Calculated properties

| formula | method | remark | result |
|---|---|---|---|
| PtSn(10-10) on a MgO(100) substrate | r2SCAN+rVV10 with HSE06 band edges | this method failed a lab check: a barrier's change between two metals on one substrate | Schottky barrier Φ_n 3.49 eV; Schottky barrier Φ_p 3.20 eV |
| As(0001)/monolayer MoTe2 contact | r2SCAN+rVV10 with HSE06 band edges | this method failed a lab check: a barrier's change between two contacts, against spectra | Schottky barrier Φ_n 0.460 eV; Schottky barrier Φ_p 0.916 eV |
| P63/mcm Sc5Si3(10-10) on P4mm BaTiO3(110) | r2SCAN+rVV10 with HSE06 band edges | this method failed a lab check: a barrier's change between two metals on one substrate | Schottky barrier Φ_n 0.0416 eV; Schottky barrier Φ_p 3.24 eV |
| Fd-3m LaPt2(110) on Fm-3m K2Se(110), fit 2 | r2SCAN+rVV10 with HSE06 band edges | this method failed a lab check: a barrier's change between two metals on one substrate | Schottky barrier Φ_n 0.327 eV; Schottky barrier Φ_p 2.63 eV |
| Eu/Ge(001) stack | r2SCAN with HSE06 band edges | - | Schottky barrier Φ_n 0.271 eV; Schottky barrier Φ_p 0.382 eV |
| fcc Co(111) on a K2Te(111) substrate | r2SCAN+rVV10 with HSE06 band edges | this method failed a lab check: a barrier's change between two metals on one substrate | Schottky barrier Φ_n 0.176 eV; Schottky barrier Φ_p 2.61 eV |
| TiW(100) [bcc (100)] on a BAs(100) substrate, fit 2 | r2SCAN+rVV10 with HSE06 band edges | this method failed a lab check: a barrier's change between two metals on one substrate | Schottky barrier Φ_n 1.23 eV; Schottky barrier Φ_p 0.520 eV |
| Rh(111) on ZrSiO4(101) (zircon structure) | r2SCAN+rVV10 with HSE06 band edges | - | Schottky barrier Φ_n 3.50 eV |
| Fm-3m Al(111) on Pnma P2O5(100) | r2SCAN+rVV10 with HSE06 band edges | this method failed a lab check: a barrier's change between two metals on one substrate | Schottky barrier Φ_n 0.675 eV; Schottky barrier Φ_p 6.93 eV |
| HfTe3(001) on a SnO2(100) substrate | r2SCAN+rVV10 with HSE06 band edges | this method failed a lab check: a barrier's change between two metals on one substrate | Schottky barrier Φ_n -0.222 eV; Schottky barrier Φ_p 3.07 eV |
| Ti(0001) on a CuAlSe2(103) substrate | r2SCAN+rVV10 with HSE06 band edges | this method failed a lab check: a barrier's change between two metals on one substrate | Schottky barrier Φ_n 0.738 eV; Schottky barrier Φ_p 1.57 eV |
| VN(100) on a CaS(100) substrate | r2SCAN+rVV10 with HSE06 band edges | this method failed a lab check: a barrier's change between two metals on one substrate | Schottky barrier Φ_n 1.00 eV; Schottky barrier Φ_p 2.39 eV |
| NiSb2(101) on a TeO3(12-32) substrate | r2SCAN+rVV10 with HSE06 band edges | this method failed a lab check: a barrier's change between two metals on one substrate | Schottky barrier Φ_n -0.157 eV; Schottky barrier Φ_p 3.30 eV |
| HfB2/ZnTe(110) stack | r2SCAN with HSE06 band edges | this method failed a lab check: a barrier's change between two contacts on one III–V crystal; this method failed a lab check: a barrier's change between two nitrides or other such compounds on Si or Ge | Schottky barrier Φ_n 0.659 eV; Schottky barrier Φ_p 1.30 eV |
| P-6m2 NbN(10-10) on P63mc BeO(11-20) | r2SCAN+rVV10 with HSE06 band edges | this method failed a lab check: a barrier's change between two metals on one substrate | Schottky barrier Φ_n 6.71 eV; Schottky barrier Φ_p 2.89 eV |
| Mo(111) on a hexagonal ZnS(0001)A [4H polytype] substrate | r2SCAN+rVV10 with HSE06 band edges | this method failed a lab check: a barrier's change between two metals on one substrate | Schottky barrier Φ_n 1.41 eV; Schottky barrier Φ_p 2.03 eV |
| monolayer antimonene on HfSiS | r2SCAN+rVV10 with HSE06 band edges | this method failed a lab check: a barrier's change between two contacts, against spectra | Schottky barrier Φ_n 1.19 eV; Schottky barrier Φ_p 0.279 eV |
| Ir/InAs(001) stack | r2SCAN with HSE06 band edges | this method failed a lab check: a barrier's change between two contacts on one III–V crystal; this method failed a lab check: a barrier's change between two nitrides or other such compounds on Si or Ge | Schottky barrier Φ_n -0.143 eV; Schottky barrier Φ_p 0.393 eV |
| Mo/BeTe(110) stack | r2SCAN with HSE06 band edges | this method failed a lab check: a barrier's change between two contacts on one III–V crystal; this method failed a lab check: a barrier's change between two nitrides or other such compounds on Si or Ge | Schottky barrier Φ_n 1.45 eV; Schottky barrier Φ_p 0.957 eV |
| Dy/BP(001) stack | r2SCAN with HSE06 band edges | this method failed a lab check: a barrier's change between two contacts on one III–V crystal; this method failed a lab check: a barrier's change between two nitrides or other such compounds on Si or Ge; 4f levels left out | Schottky barrier Φ_n 0.549 eV; Schottky barrier Φ_p 1.40 eV |
| amorphous Si0.6Al0.4O1.8 on GaN | r2SCAN with hybrid band edges | a learned potential made the glass; this method failed a lab check: barrier for electrons | conduction-band offset (Si0.6Al0.4O1.8 minus GaN) 4.02 eV |
| Pt(100) on a zinc-blende BN(110) substrate | r2SCAN+rVV10 with HSE06 band edges | this method failed a lab check: a barrier's change between two metals on one substrate | Schottky barrier Φ_n 3.28 eV; Schottky barrier Φ_p 2.51 eV |
| Co2MnSi(110) on a Mg2GeO4(110) substrate | r2SCAN+rVV10 with HSE06 band edges | this method failed a lab check: a barrier's change between two metals on one substrate | Schottky barrier Φ_n 1.96 eV; Schottky barrier Φ_p 3.29 eV |
| Al(100) on a SrMg2Sb2(10-11) substrate | r2SCAN+rVV10 with HSE06 band edges | this method failed a lab check: a barrier's change between two metals on one substrate | Schottky barrier Φ_n 0.824 eV; Schottky barrier Φ_p 0.471 eV |
| Ta(100) on a BaTe(100) substrate | r2SCAN+rVV10 with HSE06 band edges | this method failed a lab check: a barrier's change between two metals on one substrate | Schottky barrier Φ_n 0.116 eV; Schottky barrier Φ_p 1.93 eV |
| Tl/Si(110) stack | r2SCAN with HSE06 band edges | - | Schottky barrier Φ_n 0.710 eV; Schottky barrier Φ_p 0.409 eV |
| ZrN(100) on an AlGaN2(010) [wurtzite (10-10)] substrate | r2SCAN+rVV10 with HSE06 band edges | this method failed a lab check: a barrier's change between two metals on one substrate | Schottky barrier Φ_n 1.84 eV; Schottky barrier Φ_p 2.55 eV |
| Ru7B3(11-20) on a ZnF2(100) substrate | r2SCAN+rVV10 with HSE06 band edges | this method failed a lab check: a barrier's change between two metals on one substrate | Schottky barrier Φ_n 1.91 eV; Schottky barrier Φ_p 4.24 eV |
| MgB2(10-11) on a hexagonal BN(0001) substrate | r2SCAN+rVV10 with HSE06 band edges | this method failed a lab check: a barrier's change between two metals on one substrate | Schottky barrier Φ_n 1.94 eV; Schottky barrier Φ_p 3.58 eV |
| Cu(100) on a Cu2HgGeS4(001) substrate | r2SCAN+rVV10 with HSE06 band edges | this method failed a lab check: a barrier's change between two metals on one substrate | Schottky barrier Φ_n -0.0856 eV; Schottky barrier Φ_p 1.17 eV |
| Co2Si(001) on a BiTaO4(010) substrate | r2SCAN+rVV10 with HSE06 band edges | this method failed a lab check: a barrier's change between two metals on one substrate | Schottky barrier Φ_n 1.73 eV; Schottky barrier Φ_p 2.48 eV |
| TiAl(001) on a SrO2(001) substrate | r2SCAN+rVV10 with HSE06 band edges | this method failed a lab check: a barrier's change between two metals on one substrate | Schottky barrier Φ_n 1.38 eV; Schottky barrier Φ_p 3.33 eV |